Calculated properties

When CdHg2Zn2O5 (R3m) is calculated with hybrid DFT (HSE06), the calculated Eg (direct) is 0.455 eV and the hole conductivity effective mass (directional harmonic mean) is 0.340 m_0.
We ran MS1 on B6P2AsSb3 (P3m1) and found that its calculated Eg (direct) is 0.890 eV.
When HfGeO4 (I41/amd) is calculated with r2SCAN+D3(BJ)-ATM, the electron effective mass is 0.47 m_0.
We ran MS-PBEl on wurtz-stannite Ag2CdSiS4 and found that its hole conductivity effective mass (directional harmonic mean) is 0.973 m_0.
We ran PET-MAD-S 1.6 (machine-learned potential) on ScHfAu4 (P4/mmm) and found that its formation energy from the elements is -0.72 eV per atom.
When MnIrPtAu (Pmmm) is calculated with DFT-PBEsol (remark: not the ground state), the density of states N(E) averaged over approximately EF ± 0.2 eV is 0.987 states/eV per atom, the average Fermi velocity is 3.246 10⁵ m/s, the degree of spin polarisation around EF is 37.43 %, the GH is 94.14 GPa, the modulus of elasticity (Hill average) is 249.7 GPa and the highest spin moment of any atom is 3.614 Bohr magnetons.
When B5N2As3 (R3m) (under 3 GPa) is calculated with DFT (r2SCAN), the volume per atom is 10.4 Å3/atom.
We ran DFT (r2SCAN) on SnGe6Si (I-4) (+3% (001) biaxial strain, out-of-plane dimension fixed) and found that its lowest zone-center optical phonon frequency (negative if imaginary) is 81.36 cm^-1.
We ran HSE06+D3 on SiSSe (C2/m) (-1.5% (001) biaxial strain) and found that its volume per atom is 27.4 Å3/atom.
When Sb2AlAs3 (P-3m1) is calculated with PET-MAD-S 1.6 (machine-learned potential), the GH is 39.15 GPa, the modulus of elasticity (Hill average) is 98.91 GPa, the single-crystal elastic constant C11 is 117.8 GPa, the single-crystal elastic constant C12 is 40.52 GPa, the single-crystal elastic constant C13 is 49.57 GPa and the single-crystal elastic constant C33 is 111.3 GPa.
We ran hybrid DFT (HSE06) on Mg3Zn5Ge4 (P-43m) and found that its bulk elastic modulus is 62 GPa.
When LiCa2NS (P4/mmm) is calculated with DFT-PBEsol, the electron effective mass is 0.36 m_0.
We ran DFT-PBEsol on CdHfAs2 (R-3m) (remark: without LO-TO splitting) and found that its top zone-centre optical mode is 189 cm^-1.
When GaAlTe2 (Pnma) is calculated with PET-OMat-S (machine-learned potential), the bulk elastic modulus is 17 GPa.
We ran DFT (r2SCAN) on Y2AgGa (P4/mmm) and found that its formation energy from the elements is -0.52 eV per atom.
When M'-GdTaO4 (-1% (001) biaxial strain) is calculated with hybrid DFT (HSE06), the highest spin moment of any atom is 6.940 Bohr magnetons, the energy relative to the unstrained structure is 2.191 meV atom⁻¹ and the direction-averaged in-plane stress σip (positive for tension) is -2.799 GPa.
We ran DFT-PBEsol on Ba3GeO (Imma) and found that its formation energy from the elements is -1.39 eV per atom.
We ran N12 on Sc3InGa2N6 (Pmmm) and found that its formation energy from the elements is -0.73 eV per atom.
We ran PBEsol on HSE06 bands + spin-orbit coupling on TiSnS4 (I-4) and found that its directionally averaged electron mobility at room temperature is 42.54 cm²/(V s), its basal-plane component of the electron mobility tensor at room temperature is 39.14 cm²/(V s), its electron mobility (∥ c, 300 K) is 49.35 cm²/(V s), its p-type carrier mobility at room temperature (orientational average) is 20.92 cm²/(V s), its hole mobility perpendicular to the c axis at room temperature is 18.84 cm²/(V s) and its hole mobility along the c axis at room temperature is 25.09 cm²/(V s).
When AgZnVSO3 (P1) is calculated with DFT-PBEsol (remark: without LO-TO splitting), the top zone-centre optical mode is 854 cm^-1.
We ran PET-OMAD-S (machine-learned potential) on L12 PtCu3 and found that its volume per atom is 12.3 Å3/atom.
When MgZrPdZn (F-43m) is calculated with DFT-PBEsol (remark: without LO-TO splitting), the top zone-centre optical mode is 263 cm^-1.
We ran r2SCAN+D3(BJ) on Mg2TeS (Pm) (remark: doubtful: it includes the strain energy of another functional's geometry) and found that its enthalpy of mixing ΔH_mix from the R3m end members MgS and MgTe is 35.52 meV atom⁻¹.
We ran r2SCAN0 on MgHgSe2 (C2/m) and found that its calculated Eg (direct) is 3.068 eV.